According to HSE06 on r2SCAN geometries, a Ga atom (bonded to 4 O and 1 H; to 4 O without the defect; 1.80 Å from the defect) at an O vacancy with one H 4.0 Å away (charge +1; as H on metal; the missing O was bonded to 1 In and 2 Zn; the metals nearest to the vacant site are Zn at 1.8 Å, In at 2.2 Å, Zn at 2.3 Å, In at 2.8 Å and Ga at 3.1 Å) in a-InGaZnO4 (cooling rate 270 K/ps) (remark: such values missed their lab check; a learned potential made the glass; includes a lasting rearrangement of the glass) has a ⁷¹Ga NMR quadrupolar coupling parameter C_Q of -22.6 MHz.
At the DFT (r2SCAN) level, the 9 non-hydroxyl O atoms (those within 4 Å of the defect) at interstitial H (charge -1; as a hydroxyl; nearest metals In at 2.5 Å, In at 2.6 Å, In at 2.6 Å, In at 2.8 Å and In at 2.9 Å) in a-In-Zn-O (cation ratio In:Zn = 5:1) (remark: not checked against measurements; a learned potential made the glass; it may ionize in a larger cell; metals trap two of the electrons, and in HSE06 such forms are almost never as stable as charge +1; without the cell's charged background, about 0.2 eV higher per unit of positive charge) shows a site-averaged initial-state O 1s CLBE shift relative to the same sites without the defect of 0.05 eV.
According to r2SCAN on r2SCAN+rVV10 geometries, intact adsorbed RuCpEt(CO)2 on (101)-oriented α-cristobalite SiO2 with a single-silanol surface concentration of 4.9 × 10¹⁴ cm⁻² (surface concentration Γ = 0.61 nm⁻²) has a change in vacuum level on adsorption (after minus before) of -0.53 eV.
According to binary-encounter-Bethe (BEB) theory on G0W0 levels//ωB97X-D3(BJ), gaseous ScCl3(PH3) (name: trichloro(phosphine)scandium) (remark: not checked against measurements) has a Maxwellian electron-impact ionization rate coefficient at T_e = 2 eV of 4e-16 m³/s, a Maxwellian electron-impact ionization rate coefficient at T_e = 3 eV of 3.8e-15 m³/s, a Maxwellian electron-impact ionization rate coefficient at T_e = 5 eV of 2.7e-14 m³/s and a Maxwellian electron-impact ionization rate coefficient at T_e = 10 eV of 1.4e-13 m³/s.